{"formula": "NbZr2Mo3N6", "sg": "P3m1, trigonal", "xc": "DFT-PBE", "remark": "doubtful", "net magnetization [μ_B/atom]": 0.05}
{"formula": "TiNiAl2", "sg": "I4/mmm", "case": "+1.5% uniaxial strain along [001]", "xc": "DFT-r2SCAN", "calculated band gap Eg [eV]": 0.00}
{"formula": "ordered Al0.5Ga0.5N", "sg": "P3m1, trigonal", "xc": "DFT-HSE06", "calculated smallest direct gap [eV]": 4.007}
{"formula": "HfSn3S2Se6", "sg": "P3m1, trigonal", "xc": "PBE+D3(BJ)", "lowest ω_opt(Γ) (< 0 if imaginary) [1/cm]": 18.05}
{"formula": "ZrSi3C2Ge2", "sg": "Cm, monoclinic", "xc": "MACE-MPA-0 (machine-learned potential)", "atomic volume [A^3/atom]": 15.0}
{"formula": "Ti5Al2C3 MAX phase", "case": "under biaxial strain of +1% in the (0001) plane", "xc": "DFT (LDA)", "average DOS within approximately ±0.2 eV of the Fermi level [states/eV per atom]": 0.305, "strain-induced change in total energy [meV atom⁻¹]": 3.114, "direction-averaged in-plane stress σip (positive for tension) [GPa]": 3.939}
{"formula": "CsAg3S2", "sg": "C2/m", "xc": "PET-OMat-S (machine-learned potential)", "remark": "without LO-TO splitting", "highest phonon wavenumber at q = 0 (without LO–TO splitting) [1/cm]": 258}
{"formula": "KNbO2S", "sg": "P4mm, tetragonal", "case": "under biaxial strain of +1.5% in the (001) plane", "xc": "HSE06@PBE", "calculated band gap Eg [eV]": 3.22}